Simulation summary

At the HSE06 ΔSCF on r²SCAN+rVV10 geometries level, a surface Ga atom (bonded to 3 O, and to Br of the adsorbate; 1.1 Å below the adsorbate-free surface's top heavy atom) beside reacted HBr (split into Br (on Ga) and H (on O)) on amorphous InGaZnO4 with 6.9 OH per nm² (coverage 0.86 per nm²) (remark: its lab check passed, but had no case like this; one small patch, and a learned potential made the glass; the surface is metastable, as it has a lower form; its calibration, in a metal, may not carry over; other products may be lower) shows a core-level Ga 2p3/2 binding energy (from the vacuum level of the adsorbate-free surface, calibrated to one measured line) of 1122.58 eV.